Within HSE06 ΔSCF, a Si atom (bonded to 4 O at 1.59 to 1.64 Å; 4.6 Å from the defect's centre; 5.4 Å into the amorphous SiO2 from the other interface) at interstitial H (charge +1; 4.8 Å into the amorphous SiO2 from the interface) in a stack of SiO<sub>2</sub>/Si(001) under 1.5% biaxial compressive strain (remark: atoms' shifts narrowly missed their lab check; one small model of the interface; the frozen core made Si's shifts 12% too large in test molecules) is found to have a ΔBE (Si 2p, same atom, with defect minus without) of 0.71 eV.
Within r²SCAN, Be migration by the interstitial mechanism in TiAlN2 in I41/amd (an ordered alloy) is found to have a Q<sub>Bader</sub>(Be), lowest-energy state of 1.65 e, a magnetic moment of Be in the lowest-energy state of 0 μB, a relaxation volume in the lowest-energy state of 9.2 Å³, a shortest Be-N distance in the lowest-energy state of 1.67 Å, a shortest Be-Al distance in the lowest-energy state of 2.09 Å and a shortest Be-Ti distance in the lowest-energy state of 2.10 Å.
Within HSE06, Be on Ga's site next to Ca on Ga's site in beta-Ga2O3 in C2/m (charge -1, spin 1/2, on the Ga site with 4 O at a mean 1.84 Å and the Ga site with 6 O at a mean 2.00 Å, about C1 symmetry, nucleus: O with 1 Be at 1.73 Å, 1 Ga at 2.06 Å and 1 Ca at 2.33 Å, with the most spin) is found to have a ¹⁷O A-tensor eigenvalue of smallest magnitude of 77.5 MHz, a principal component of A(¹⁷O) with the second-largest magnitude of 80.2 MHz, a largest-magnitude principal value of the ¹⁷O hyperfine tensor of -301 MHz and a core spin-polarisation contribution to A<sub>iso</sub>(¹⁷O) of 107 MHz.
Au<sub>Hf</sub> in HfZrO<sub>4</sub> (HZO) in No. 7 (polar orthorhombic phase, Hf and Zr in alternate (001) planes, charge 0, spin 1/2, about C1 symmetry, nucleus: O with 1 Au at 2.05 Å, 1 Hf at 2.19 Å and 2 Zr at 2.20 to 2.32 Å, 2.56 Å from the atom with the most spin) was studied in HSE06, where its N<sub>p</sub>↑ − N<sub>p</sub>↓ in the atom's PAW sphere equals 0.029 electrons.
The reaction Zn-O + HF → Zn-F + H-O of one molecule with one Zn-O bond in ZnSnO<sub>3</sub> (amorphous) (at one 2 Å bond picked for a low transition state and for a low product, with the attacked Zn bonded to 4 O, and the leaving O to 1 Zn and 2 Sn at angles of 102° and 117° to the bond) was studied in r2SCAN+rVV10 (remark: this method missed its lab check on reaction energies; a learned potential made the glass; other bonds change too; the search is unsure in glasses with a metal; the molecule falls apart with no barrier; the attacked bond doesn't fully break; includes a lasting rearrangement of the glass), where its energy of the product minus that of the free molecule plus the empty glass equals -1.72 eV.
Within r²SCAN, an O atom (bonded to 2 In and 2 Zn; 3.26 Å from the defect) at an O vacancy (charge 0; the missing O was bonded to 3 In and 1 Ga; nearest metals In at 1.9 Å, In at 2.1 Å, In at 2.3 Å, Ga at 2.9 Å and Zn at 3.3 Å) in amorphous indium gallium zinc oxide with an atomic ratio of In:Ga:Zn = 3:1:2 (remark: not checked against measurements; a learned potential made the glass; with the core hole its sign may differ) is found to have an initial-state O 1s core-level shift (CLS) from the mean O binding energy in the defect-free film of 0.26 eV and an initial-state O 1s core-level binding energy shift relative to the same atom in the defect-free structure of -0.26 eV.
Within LAK on r2SCAN geometries, an O atom (bonded to 3 In; 2.70 Å from the defect) at interstitial H (charge +1; as a hydroxyl; nearest metals In at 2.6 Å, In at 2.7 Å, In at 2.7 Å, In at 2.8 Å and In at 2.8 Å) in amorphous indium zinc oxide with an atomic In:Zn ratio of 5:1 (remark: such values missed their lab check; a learned potential made the glass) is found to have a ¹⁷O quadrupolar coupling constant C_Q of 4.34 MHz.
Within ωB97X-D3(BJ), the transition state of the gas-phase protolysis YCp3 + HI → YCp2I + CpH (along the singlet reaction coordinate) is found to have an imaginary frequency ν‡ (absolute value) of 294 cm^-1 and a sum of Hirshfeld atomic charges Σq over the fragment from reactant 1 of -0.05 e.
Within binary-encounter-Bethe (BEB) theory on G0W0 levels//ωB97X-D3(BJ), gaseous SiF4(PMe3) (name: tetrafluoro(trimethylphosphine)silicon) (remark: not checked against measurements) is found to have a total EI cross section (12 eV) of 0.182 Å², a total EI cross section (15 eV) of 0.843 Å², a total EI cross section (20 eV) of 4.32 Å², a total EI cross section (30 eV) of 10.6 Å², a total EI cross section (50 eV) of 16.5 Å² and a total EI cross section (70 eV) of 18.5 Å².
The reaction Si-O + HBr → Si-Br + H-O of one molecule with one Si-O bond in amorphous SiOₓ with x = 1.75 (modelled as Si40O70) (at one 1.65 Å bond picked for a low transition state, with the attacked Si bonded to 3 O and 1 Si, and the leaving O to 2 Si at an angle of 135° to the bond) was studied in PBE0-D3(BJ) on r2SCAN+rVV10 geometries (remark: not checked against measurements; the glass is a bond-switching model), where its reactant complex energy with respect to the isolated molecule and the empty glass equals -0.19 eV.
adsorbed SiH<sub>2</sub>Br<sub>2</sub> on the Mo–Si-terminated t-MoSi<sub>2</sub>(110) surface (t = tetragonal) was studied in r2SCAN+rVV10//rev-vdW-DF2 (remark: the same calculation in rev-vdW-DF2 missed its lab check on binding energies; some starts fell apart, so it may be short-lived), where its ΔG<sub>ads</sub> (harmonic approximation, 400 °C, 10 Pa) equals -0.32 eV.
the reaction Al(C2H5)(dmap)* → Al(dmap)* + C2H5* on Al/Cu-terminated η2-CuAl(001) (axes b < c < a) (dmap: 1-dimethylamino-2-propoxide) was studied in rev-vdW-DF2 (remark: this method missed its lab check), where its activation energy from the adsorbed reactant equals 0.79 eV.